Calculated properties

According to GGA-PBEsol, tetragonal BaLa4 (101) in I4/mmm, No. 139 (t_film = 11.0 Å) has a calculated VBM–CBM gap of 0.0 eV. According to HSE, a (001) slab of PtCu2 (t ≈ 11 Å, outermost Cu atoms replaced with Ni) has a calculated VBM–CBM gap of 0.0 eV. According to GGA-PBEsol, orthorhombic Pb5S3SeTe in Imm2, No. 44 (remark: doubtful: the gap is so narrow that the bands may be crossed or inverted) has a calculated VBM–CBM gap of 0.1 eV. At the HISS level, a (11-20) slab of rhombohedral potassium hexafluoroiridate(V) in R-3m, No. 166 (t_film = 11.4 Å) shows a calculated VBM–CBM gap of 2.6 eV. At the r²SCAN level, orthorhombic BaAlGaSe4 in Ama2, No. 40 shows a calculated VBM–CBM gap of 2.8 eV. According to HSE, monoclinic Cd2ZnS2Te (010) in Cm, No. 8 (t_film = 4.1 Å) has a calculated VBM–CBM gap of 3.2 eV. According to BLYP, CsCl-type TiRu has a calculated VBM–CBM gap of 0.0 eV. Experimentally, it has a band gap of 0 eV (B2, a metal, no gap). According to HSE12s, hexagonal BaCu2Si in P6_3/mmc, No. 194 has a calculated VBM–CBM gap of 0.0 eV. At the HSE12s level, tetragonal Sc2HfIn3 (101) in P4/mmm, No. 123 (t_film = 6.1 Å) shows a calculated VBM–CBM gap of 0.0 eV. At the GGA-PBEsol level, ScPt2Zn2Ga2 in R-3m shows a calculated VBM–CBM gap of 0.0 eV. According to PBEsol+DMFT, tetragonal MnNiZn4Cd2 in P4/mmm, No. 123 has a calculated VBM–CBM gap of 0.0 eV. At the HSE level, tetragonal InAl4PSb4 (100) in I-4, No. 82 (t_film = 9.6 Å) shows a calculated VBM–CBM gap of 0.9 eV. At the HSE level, monoclinic Y3Au2Ge4 (110) in C2/m, No. 12 (t_film = 8.0 Å) shows a calculated VBM–CBM gap of 0.0 eV. At the HSE level, triclinic K2SeSO8 in P1, No. 1 (remark: doubtful: it relaxed to a cell whose proportions differ from the given one's by over 8%) shows a calculated VBM–CBM gap of 6.0 eV. According to r²SCAN, monoclinic K2CaSn2S4 (100) in C2/m, No. 12 (t_film = 13.0 Å) has a calculated VBM–CBM gap of 1.5 eV. At the HSE level, a (110) slab of ScTiCo2 (t ≈ 8 Å, outermost Sc atoms replaced with Lu) shows a calculated VBM–CBM gap of 0.0 eV.